gaseous WOBr, name: bromooxotungsten; B2GP-PLYP-D3(BJ)//ωB97X-D3(BJ) (remark: not checked against measurements; a ground state's spin is unsure); EA_adiab: 1.87 eV; vertical photodetachment energy of the anion: 1.98 eV